Computed values

- Nb3GaSi5 in P3121, (0001) surface: DFT-r2SCAN surface energy 2.26 J/m²
- Zr2Si in I4/mcm, (312) surface: DFT-r2SCAN surface energy 2.13 J/m²